wurtzite gallium(III) nitride (space group P6_3mc, no. 186), interstitial Ta atom (Ta_{i}), q = +3; DFT (PBEsol) (remark: rough, as a distortion around the defect is nearly unstable); stretching force constant between Ta and N (the 2 nearest N): 15.5 eV/Å²; stretching force constant between Ta and N (the 3rd nearest N): 14.8 eV/Å²; stretching force constant between Ta and N (the 4th nearest N): 1.5 eV/Å²; stretching force constant between Ta and Ga (the nearest Ga): 15.3 eV/Å²